{"compound": "USb2O6", "space_group": "C2/m", "system": "sheet, 2 layers", "method": "r2SCAN+rVV10+SOC", "ionization potential [eV]": 6.2}
{"compound": "CuHfNS(11-20)", "space_group": "R-3m", "system": "film thickness 3.6 Å", "method": "r2SCAN", "ionization potential [eV]": 5.3}